Computed values

[r2SCAN with semicore states] amorphous InGaZnO4 (cooled at 3 K/ps), O atom (bonded to 1 In, 1 Ga and 1 Zn at 1.81 to 2.20 Å), defect-free, quenched sample 1 (remark: such values missed their lab check; a learned potential made the glass; the sign means little, as η is near 1): quadrupole coupling C_Q of ¹⁷O = 4.56 MHz